An N atom (in C8H20N3W; bonded to 2 H and W) of the adsorbed product of the step N-W(NtBu)2(NMe2)* + NH3 → N-W(NtBu)2(NH2)* + HNMe2 (earlier: W(NtBu)2(NMe2)2 binds at N-H and loses NMe2 as HNMe2) on NH2- and NH-covered beta-phase Si3N4(0001) (6.0 and 6.0 per nm², respectively) (adsorbate coverage of 0.67 per nm²) was studied in r²SCAN ΔSCF on r²SCAN+rVV10 geometries (remark: its lab check passed, but had no case like this; the product may have lower forms), where its core-level N 1s binding energy (from the vacuum level of the adsorbate-free surface, calibrated to one measured line) equals 402.58 eV, its core-level N 1s binding-energy shift (relative to the substrate's own line) equals 2.16 eV, its initial-state part of the N 1s shift (relative to the substrate's own line) equals 1.59 eV and its final-state (screening) part of the N 1s shift (relative to the substrate's own line) equals 0.57 eV.